First-principles data

| Compound | Space group | Theory | Result |
|---|---|---|---|
| LaIrO3 | Pnma | r2SCAN | O 2p orbital occupancy per atom 4.8; occupied O 2p band center relative to the valence band maximum -4.78 eV |
| RaZnPH | No. 156 | r2SCAN | Zn 3d orbital occupancy per atom 10; occupied Zn 3d band center relative to the valence band maximum -6.48 eV; P 3p orbital occupancy per atom 4.8; occupied P 3p band center relative to the valence band maximum -1.39 eV; H 1s orbital occupancy per atom 1.7; occupied H 1s band center relative to the valence band maximum -3.34 eV |
| La6BiP2Te3 | No. 12 | r2SCAN+rVV10 | La 5d orbital occupancy per atom 2.1; La 4f orbital occupancy per atom 0.2; occupied La 4f band center relative to the Fermi level -2.18 eV; Bi 6s orbital occupancy per atom 1.5; occupied Bi 6s band center relative to the Fermi level -10.75 eV; Bi 6p orbital occupancy per atom 3.6 |
| BaSrAu2P2 | No. 164 | r2SCAN | Ba 5p orbital occupancy per atom 6.0; occupied Ba 5p band center relative to the Fermi level -14.18 eV; Au 5d orbital occupancy per atom 9.7; occupied Au 5d band center relative to the Fermi level -5.43 eV; P 3p orbital occupancy per atom 4.5; occupied P 3p band center relative to the Fermi level -3.37 eV |
| YCu6Au6 | No. 71 | r2SCAN | Y 4d orbital occupancy per atom 2.1; occupied Y 4d band center relative to the Fermi level -3.55 eV; Cu 3d orbital occupancy per atom 9.8; occupied Cu 3d band center relative to the Fermi level -2.73 eV; Au 5d orbital occupancy per atom 9.7; occupied Au 5d band center relative to the Fermi level -4.79 eV |
| La6RuIn2 | No. 189 | r2SCAN | La 5d orbital occupancy per atom 2.2; occupied La 5d band center relative to the Fermi level -1.35 eV; La 4f orbital occupancy per atom 0.1; occupied La 4f band center relative to the Fermi level -1.15 eV; Ru 4d orbital occupancy per atom 7.4; occupied Ru 4d band center relative to the Fermi level -2.07 eV |
| K2BaS12O12 | No. 13 | r2SCAN | K 3p orbital occupancy per atom 6.0; occupied K 3p band center relative to the valence band maximum -11.96 eV; Ba 5p orbital occupancy per atom 6.0; occupied Ba 5p band center relative to the valence band maximum -10.82 eV; S 3p orbital occupancy per atom 3.1; occupied S 3p band center relative to the valence band maximum -3.33 eV |
| BaHfSe3 | No. 15 | r2SCAN+rVV10 | Ba 5p orbital occupancy per atom 6.0; occupied Ba 5p band center relative to the valence band maximum -13.25 eV; Hf 5d orbital occupancy per atom 2.7; Se 4p orbital occupancy per atom 4.8; occupied Se 4p band center relative to the valence band maximum -2.37 eV |